Simulation summary

Within DFT (PBE), In3Na5O4 in I4/mmm is found to have an a of 6.875 angstrom, a lattice parameter c of 8.992 angstrom, a calculated density of 4.090 g/cm^3 and a mean nearest-neighbour distance of 2.292 angstrom.